Computed values

Rb2MoH4Br2 in I4/mmm by PBEsol (remark: doubtful: two programs disagree under PBEsol) => largest local spin magnetic moment μ_spin 1.050 μ_B
SrCuAsF in P4/nmm, sheared by +2.25% between the [100] and [001] axes by r2SCAN => lowest optical phonon frequency at Γ (imaginary shown as negative) 63.68 cm-1
half-Heusler TaIrGe by PBEsol => bulk elastic modulus 216 GPa
AlGaSe₅ in I4̄ by r²SCAN+D3(BJ)-ATM => formation energy per atom -0.6 eV atom⁻¹
RuIr₂ in Cmcm, with the lattice vectors of RuCu₂ by r2SCAN => mean distance to the closest neighbouring atom 2.574 Å, average distance from the Ir site to its 12 nearest neighbors 2.600 Å
MgZr₂Sn in I4/mmm by MACE-MPA-0 (machine-learned potential) => cell volume per atom 22 Å3/atom
Ga2Al3P5 in I-4m2 by HSE06 => formation energy per atom -0.6 eV atom⁻¹
ZrV3Ru4 in P4/mmm by HSE06 (remark: doubtful) => cell volume per atom 14 Å3/atom